Simulation summary

NaLaSn₂O₆ (space group Fm3̄m, No. 225) | DFT-PBE | mass per unit volume: 6.071 g cm⁻³
Au₃CuI₄ (space group R3̄m, No. 166) | DFT-PBE | mass per unit volume: 9.067 g cm⁻³ | mean NN distance: 2.948 Å | unit-cell parameter a: 4.202 Å | lattice parameter c: 41.75 Å | mean distance between the gold site and the 6 closest atoms: 3.020 Å